Within PBEsol, the (110) surface of Ti5RuFe4 in P4/mmm (8.3 Å film) is found to have a γ_surf of 2.82 J m⁻². A (11-20)-oriented surface of Ba2NiCu in R3m (4.3 Å film) was studied in PBEsol, where its γ_surf equals 0.58 J m⁻². A (100)-oriented surface of YAu in Cmcm (9.2 Å film) was studied in PET-OMat-S (machine-learned potential), where its γ_surf equals 1.00 J m⁻². The (0001) surface of U2N3 in P-3m1 (5.7 Å film) was studied in PBEsol, where its γ_surf equals 1.34 J m⁻². Within r2SCAN, a (010)-oriented surface of FrLi2As in Pmmn (17.6 Å film) is found to have a γ_surf of 0.34 J m⁻². A (0001)-oriented surface of Mg2PdAl in P63/mmc (17.2 Å film) was studied in mBEEF (remark: doubtful: it includes the strain energy of another functional's geometry), where its γ_surf equals 0.87 J m⁻². The (110) surface of TaCo in Cmcm (12.7 Å film) was studied in HISS (remark: doubtful: it includes the strain energy of another functional's geometry), where its γ_surf equals 3.02 J m⁻². Within vdW-DF3-opt2, a (101)-oriented surface of CuAl5 in P4/mmm (8.2 Å film) (remark: doubtful: it includes the strain energy of another functional's geometry) is found to have a γ_surf of 1.18 J m⁻². Within HSE06, a (001)-oriented surface of Hf2CoN2 in I4/mmm (11.6 Å film) (remark: doubtful: it includes the strain energy of another functional's geometry) is found to have a γ_surf of 1.53 J m⁻². A (100)-oriented surface of TiGeO4 in C2/m (14.0 Å film) was studied in LDA (remark: doubtful: it includes the strain energy of another functional's geometry), where its γ_surf equals 1.44 J m⁻². A (110)-oriented surface of Co3Ga2 in P4/mmm (5.9 Å film) was studied in HSE03 (remark: doubtful: it includes the strain energy of another functional's geometry), where its γ_surf equals 1.01 J m⁻². A (110)-oriented surface of anhydrous magnesium sulfate in I41/amd (9.3 Å film) was studied in r2SCAN, where its γ_surf equals 0.55 J m⁻².